Simulation summary

| crystal | case | functional | remark | reverse activation barrier with respect to the adsorbed final state [eV] |
|---|---|---|---|---|
| Si(111), with one H on each top Si atom | etch step (*Si)3SiH + I(g) → (*Si)3Si• + HI(g) (I• taking H), 1.15 nm² cell | HSE06-D3(BJ)//r2SCAN+rVV10 | this method missed its lab check on barriers; semilocal DFT tends to lower or remove radicals' barriers; the product is barely a minimum; the saddle may be that of another motion | 0.03 |